| crystal | space group | theory | result |
|---|---|---|---|
| O5WZr | Cc, No. 9 | LDA | mean nearest-neighbour (NN) distance of zirconium for a coordination number of 6 2.112 Å |
| Hf2O12SnSr4Zr | P2/m, No. 10 | PBEsol | mean nearest-neighbour (NN) distance of zirconium for a coordination number of 6 2.080 Å; mean nearest-neighbour (NN) distance of tin for a coordination number of 6 2.068 Å |
| HfNbO8TiZr | Pmmm, No. 47 | PBEsol | mean nearest-neighbour (NN) distance of zirconium for a coordination number of 6 2.056 Å |
| HfMo2S8Zr | Pm, No. 6 | r²SCAN+D3(BJ) | mean nearest-neighbour (NN) distance of zirconium for a coordination number of 6 2.525 Å; mean nearest-neighbour (NN) distance of hafnium for a coordination number of 6 2.506 Å |
| HfZrTi4N6 | Pm | PBEsol | mean nearest-neighbour (NN) distance of zirconium for a coordination number of 6 2.209 Å; mean nearest-neighbour (NN) distance of hafnium for a coordination number of 6 2.173 Å |
| C3Hf2N3Zr4 | C2/m, No. 12 | LDA | mean nearest-neighbour (NN) distance of zirconium for a coordination number of 6 2.296 Å; mean nearest-neighbour (NN) distance of hafnium for a coordination number of 6 2.265 Å |
| CHf3N3Zr | Amm2, No. 38 | PBE | mean nearest-neighbour (NN) distance of zirconium for a coordination number of 6 2.317 Å |
| ordered Zr0.5Ti0.5Te2 | C2/m, No. 12 | PBE+D3(BJ) | mean nearest-neighbour (NN) distance of zirconium for a coordination number of 6 2.858 Å; mean nearest-neighbour (NN) distance of titanium for a coordination number of 6 2.783 Å |